First-principles data

crystal & case & functional & remark & apparent activation barrier, referenced to the gas-phase reactant [eV] \\
\hline
MoO₂Cl₂(a) → MoO₂Cl(a) + Cl(a) on the Mo(321) surface with a preadsorbed oxygen density of 10.8 atoms/nm² & 1.11 nm² cell & RPBE//rev-vdW-DF2 & the layer rearranges into a higher form than its reference, and a lower one may exist; further bonds break past the saddle & -0.30 \\
the reaction Ru(PhEt)(chd)* → Ru(cyclo[CH2CHCHCHCHCH])(PhEt)* + H* on Ru(0001) precovered with 7.5 NH per nm² & 1.59 nm² cell, PhEt: ethylbenzene, chd: 1,3-cyclohexadiene & RPBE//rev-vdW-DF2 & any barrier to entering the layer is left out & 1.76 \\